Calculated properties

Q: What does PET-OMat-S (machine-learned potential) give for a neutral native Ir interstitial in Ir2Al3 intermetallic (P-3m1, no. 164) (45-site supercell, μ_Al at the Al-rich limit)?
A: The E_f is 0.1 eV.

Q: What does HSE06 give for a neutral H interstitial in Ta8Mo (I4/mmm) (27-atom cell, from the pure elements) (remark: doubtful: it includes the strain energy of another functional's geometry)?
A: The E_f is -0.7 eV.

Task: estimate the r2SCAN result for a neutral O-site vacancy (site 2 of 4) in copper zinc oxide Cu2ZnO4 (R3m, no. 160) (28-site supercell, all Δμ = 0 relative to the elemental phases).
Answer: E_f 0.3 eV

Q: What does PBEsol give for a neutral N-site vacancy (site 5 of 8) in titanium molybdenum ruthenium nitride Ti3Mo4RuN8 (Cm, no. 8) (32-site supercell, all Δμ = 0 relative to the elemental phases)?
A: The E_f is 2.9 eV.

Q: What does HSE06 give for a neutral Li interstitial in CaCuO2 (P4/mmm) (32-atom cell, from the pure elements) (remark: doubtful: it includes the strain energy of another functional's geometry)?
A: The E_f is 0.2 eV.

Q: What does PBEsol give for a neutral Ta vacancy in TaNbW4Mo2 (P-4m2) (32-atom cell, from the pure elements)?
A: The E_f is 4.6 eV.

Q: What does HSE06 give for a neutral Cu interstitial in Ag7Cu2 (R-3) (36-atom cell, Cu-rich) (remark: doubtful: it includes the strain energy of another functional's geometry)?
A: The E_f is 1.7 eV.

Task: estimate the HSE06 result for a neutral Sb-site vacancy (site 3 of 3) in indium gallium aluminum antimonide In2GaAl3Sb6 (P1, no. 1) (36-site supercell, all Δμ = 0 relative to the elemental phases) (remark: doubtful: it includes the strain energy of another functional's geometry).
Answer: E_f 3.4 eV